Calculated properties

Crystal; Case; Theory; Remark; Result
(100)-(2×1) Si0.5Ge0.5 with one Cl on each dimer atom; etch step Cl2(g) → Cl (held as an anion, near the surface but with no covalent bond to it) + Cl (on the site's own Si and its neighbour Ge), with the surface's Si-Ge parted (the first reaction of Cl2 near the Si-Ge back bond of (*Ge)(*GeCl)(*Si)SiCl), periodic surface cell, 1.22 nm² in area; r2SCAN+rVV10; "this method missed its lab check on barriers; another bond may react more easily; one random arrangement of the alloy"; "ΔE‡ relative to the adsorbed state 0.53 eV; relative energy of the transition state, with the separated reactants as zero 0.33 eV; E_b,rev 0.62 eV; overall activation barrier (maximum energy increase from any state to a subsequent one) 0.53 eV"
the gas-phase dissociative electron attachment e⁻ + WSCl4 → WCl4⁻ + S; -; PBE0-D3(BJ)//ωB97X-D3(BJ); not checked against measurements; 0 K thermochemical threshold energy 1.88 eV
interstitial Ni in a-SiCN:H with 39 at.% H; average of the lowest-energy sites of the cells; HSE06 on r2SCAN geometries; "not checked against measurements; the glass is a bond-switching model; charge or spin leaves the guest in some cells; an electronic state is unsure; this method may prefer other sites; inside a band"; charge-state transition level (2+/3+) referenced to the VBM -0.77 eV
borophosphosilicate glass (BPSG) with 3 B and 2 P atoms per 14 Si atoms (Si28B6P4O75 cell); reaction P-O + H2O → P-OH + H-O of one molecule with one P-O bond, attack on P with 4 O ligands, at one bond of length 1.58 Å selected for a low TS, leaving O attached to 1 P and 1 Si at 131° relative to the bond; PBE0-D3(BJ) on r2SCAN+rVV10 geometries; "the glass is a bond-switching model; the highest of 3 saddles; the H passes by way of another atom; a higher saddle may lie on the way"; theoretical zone-center band gap of the transition-state supercell 7.26 eV